Calculated properties

[r²SCAN] tetragonal In1 La1 O1(100) slab (#129), 4.0-Å-thick slab (remark: doubtful): WF = 2.80 eV
[HSE12s+SOC] Cl2 O2 Os1, neutral osmium on the chlorine site in a sheet, cell size N_atoms = 20 (remark: doubtful): WF = 7.06 eV
[GGA-PBEsol] BaMnN3, (100) film, about 8 Å thick (on the ordered crystal's own axes), with Re for the outermost Mn: WF = 4.16 eV
[GGA-PBEsol] orthorhombic Ag1 Ca2 Pd2(100) slab (#71), 6.7-Å-thick slab: WF = 3.59 eV
[GGA-PBEsol] Ag3 Au1 Ba3, (100) surface slab, approximately 11 Å thick, indexed in the ordered unit cell, with Cd on the outermost Ag sites: WF = 2.49 eV
[HISS] Ca1 Ir1 La2, (11-20) surface slab, slab thickness of about 8 Å, surface indexed in the ordered cell: WF = 2.88 eV
[HSE03] tetragonal Ca1 Cu4 Zn4(101) slab (#87), 7.6-Å-thick slab: WF = 3.94 eV
[GGA-PBEsol] monoclinic In5 Sn2(001) slab (#12), 7.4-Å-thick slab: WF = 4.07 eV